Computed values

r²SCAN predicts that BAs (F-43m) with Si on 3.12% of the B sites (1.1×10²¹ cm⁻³) (periodic array of neutral dopants, at the undoped r2SCAN lattice, no spin-orbit coupling) (remark: the same calculation in HSE06 missed its lab check) has an optical effective mass (undoped host with as many electrons in rigid bands) of 0.373 m_e and a unscreened plasma energy (undoped host with as many electrons in rigid bands) of 2.06 eV.
r²SCAN gives AlSb (F-43m) with Te replacing 3.12% of the Sb atoms (5.4×10²⁰ cm⁻³) (ordered neutral dopants, r2SCAN+rVV10 lattice parameters of the pristine host, spin-orbit coupling neglected) (remark: the same calculation in HSE06 missed its lab check) an optical effective mass (undoped host with as many electrons in rigid bands) of 0.413 m_e and a unscreened plasma energy (undoped host with as many electrons in rigid bands) of 1.34 eV.
TASK on r2SCAN geometries predicts that AlAs (F-43m) with Se replacing 1.56% of the As atoms (3.4×10²⁰ cm⁻³) (periodic dopants in charge state q = 0, undoped lattice parameters from r2SCAN, w/o SOC) (remark: the same calculation in HSE06 missed its lab check) has an optical effective mass (undoped host with as many electrons in rigid bands) of 0.361 m_e and a unscreened plasma energy (undoped host with as many electrons in rigid bands) of 1.14 eV.
r²SCAN predicts that anatase TiO2 (I41/amd) with F on 3.12% of the O sites (1.8×10²¹ cm⁻³) (periodic array of neutral dopants, at the undoped r2SCAN lattice, no spin-orbit coupling) (remark: the same calculation in HSE06 missed its lab check) has an optical effective mass (undoped host with as many electrons in rigid bands) of 1.11 m_e and a unscreened plasma energy (undoped host with as many electrons in rigid bands) of 1.51 eV.
r2SCAN on r2SCAN+rVV10 geometries predicts that 2H-phase WSe$_{2}$ (P63/mmc) with 1% Sb-for-Se substitution (dopant concentration 3.2×10²⁰ cm⁻³) (layered bulk, neutral dopants in a periodic supercell, undoped r2SCAN+rVV10 lattice parameters, without SOC) (remark: the same calculation in HSE06 missed its lab check) has an optical effective mass (undoped host with as many holes in rigid bands) of 0.855 m_e and a unscreened plasma energy (undoped host with as many holes in rigid bands) of 0.721 eV.
LAK on r2SCAN geometries gives a 3C-SiC crystal (F-43m) with 1.5×10²¹ selenium atoms per cubic centimeter incorporated on 3.12% of its carbon sites (periodic dopants in charge state q = 0, undoped lattice parameters from r2SCAN, w/o SOC) (remark: the same calculation in HSE06 missed its lab check) an optical effective mass (undoped host with as many electrons in rigid bands) of 0.419 m_e and a unscreened plasma energy (undoped host with as many electrons in rigid bands) of 3.15 eV.
LAK on r2SCAN+rVV10 geometries predicts that 2H-WSe$_{2}$:Br (P63/mmc, 6.25% Se-site substitution, [Br] = 2.0×10²¹ cm⁻³) (layered bulk, neutral dopants in a periodic supercell, undoped r2SCAN+rVV10 lattice parameters, without SOC) (remark: the same calculation in HSE06 missed its lab check) has an optical effective mass (undoped host with as many electrons in rigid bands) of 0.629 m_e and a unscreened plasma energy (undoped host with as many electrons in rigid bands) of 2.10 eV.
HSE06 on r2SCAN geometries gives H-doped α-Ga$_{2}$O$_{3}$ (R-3c) with 2.08% of the O sites substituted (1.3×10²¹ cm⁻³) (periodic dopants in charge state q = 0, undoped lattice parameters from r2SCAN, w/o SOC) (remark: this method missed its lab check) an optical effective mass (undoped host with as many electrons in rigid bands) of 0.422 m_e and a unscreened plasma energy (undoped host with as many electrons in rigid bands) of 2.06 eV.